When the reaction HI* + O* → OH* + I* on Si-terminated ZrSi2(021) (axes c < a < b) is calculated with RPBE//rev-vdW-DF2, the activation energy Ea (reference: reactants adsorbed separately) is 0.21 eV.

We ran harmonic transition-state theory on optB88-vdW//rev-vdW-DF2 on Ir(CH2CHCH2)(CO)3* dissociation into Ir(CH2CHCH2)(CO)2* and CO* on Ir(111) with 5.6 preadsorbed NH per nm² (surface cell area 1.61 nm²) (remark: the same calculation in rev-vdW-DF2 missed its lab check on clean surfaces' barriers; a bond is so stretched that an adsorbate may be little more than its pieces; a ligand is bound by another atom than usual; the layer rearranges into a higher form than its reference, and a lower one may exist; an adsorbed state may be short-lived; the layer has a lower arrangement that the search missed; the search may have missed a lower arrangement of the layer; may be too fast, as any rise to the separated fragments isn't counted) and found that its log10 of the rate constant of the forward reaction in s⁻¹ at 200 °C is 12.6, its log10 of the rate constant of the forward reaction in s⁻¹ at 300 °C is 12.6 and its log10 of the rate constant of the forward reaction in s⁻¹ at 400 °C is 12.6.

When a Si interstitial in beta-SiC (3C polytype, charge +2, spin 1, about C3v symmetry, nucleus: C with 4 Si at 1.88 to 1.89 Å, 5.67 Å from the atom with the most spin, mean of 9 alike) is calculated with r²SCAN on HSE06 geometries (remark: the ground state is unsure; the cell is far too small for this state), the local spin population from Voronoi analysis is 0.004 electrons.

When a Cr-on-In substitution in As1 In1 (q = +1, S = 2/2, without phonon–carrier scattering, n_def = 1×10²⁰ cm⁻³) is calculated with HSE06 (partly with r²SCAN force constants) + T-matrix and Boltzmann transport (remark: the same calculation in r2SCAN missed its lab check on dopants that give free carriers; the defect's scattering is probably a little low; leaves out scattering by the defect's spin or reorientation), the reduction in lattice thermal conductivity at 300 K is 38 % and the excess thermal resistivity at 300 K is 23 m K/kW.

When missing oxygen atom in amorphous Ga-Zn oxide with an Ga-to-Zn atomic ratio of 1:5 (mean value over the sites) is calculated with DFT-HSE06 (remark: a learned potential made the glass; not checked against measurements; the RPA puts such levels lower in energy), the Ec − ε(2+/0) is 0.31 eV and the E_CBM − ε(+2/0), with any energy-lowering hop made in each charge state is 0.14 eV.

When the etch reaction PbF2(s) + HNMe2(g) → PbF(NMe2)(g) + HF(g) of PbF2 bulk (Fm-3m) is calculated with r²SCAN+rVV10, the net reaction energy per atom removed is 3.27 eV.

When layered hexagonal (held flat) GaN with Ca on 8.33% of the cation sites and Ti on 8.33% of the cation sites (clamped to the wurtzite phase's (0001) plane at -2% biaxial strain, one quasi-random Ga40Ca4Ti4N48 cell) is calculated with DFT-PBEsol (remark: not checked against measurements), the unit-cell edge length a is 3.178 Å and the unit-cell parameter c is 5.295 Å.

We ran RPBE//rev-vdW-DF2 on the reaction Ru(acac)3(g) + 2 AlH(CH3)2(g) → RuAl(s) + AlH2(acac)(g) + 2 CHCCCH(g) + 4 CO(g) + 7 H2(g) + 2 CH4(g) (acac: acetylacetonate) (remark: this method missed its lab check, putting depositions too far uphill) and found that its ΔE_elec of reaction is 9.21 eV, its ΔG at 200 °C with each gas at 1 bar is -0.97 eV, its ΔG at 300 °C with each gas at 1 bar is -2.71 eV and its ΔG at 400 °C with each gas at 1 bar is -4.46 eV.

When the reaction Ru(CH2CHCH2)2(cod)* → Ru(CH2CHCH2)(cod)* + CH2CHCH2* on Ru(0001) precovered with 10.1 H per nm² (1.59 nm² cell, cod: 1,5-cyclooctadiene) is calculated with RPBE//rev-vdW-DF2 (remark: the search may have missed a lower arrangement of the layer; the clean surface's value is doubtful), the transition-state destabilisation relative to the clean surface, both energies referenced to the gas (positive = less stable) is 0.28 eV.

When a Cr-on-Al substitution in Al3 In1 P4 (#215) (ordered alloy, chemical potentials referenced to the elemental phases) is calculated with rev-vdW-DF2 with HSE06 band edges (remark: not checked against measurements), the formation energy ΔEf with the Fermi level at the center of the bandgap is 2.08 eV and the favored charge state for the Fermi level at the gap center is 0.00 e.

When an In atom (bonded to 6 O at 2.06 to 2.36 Å) in amorphous In-Ga oxide (In:Ga = 1:2) (defect-free, quenched sample 3) is calculated with LAK on r²SCAN geometries (remark: such values missed their lab check, which had only other elements; a learned potential made the glass), the ¹¹⁵In nuclear quadrupole coupling constant (C_Q) is -287 MHz.

We ran binary-encounter-Bethe (BEB) theory on G0W0 levels//ωB97X-D3(BJ) on gaseous InH3(CO) (name: carbonyltrihydridoindium) (remark: not checked against measurements) and found that its total electron-impact ionization cross section at 100 eV is 8.35 Å², its total electron-impact ionization cross section at 200 eV is 6.92 Å², its total electron-impact ionization cross section at 500 eV is 4.29 Å² and its total electron-impact ionization cross section at 1000 eV is 2.67 Å².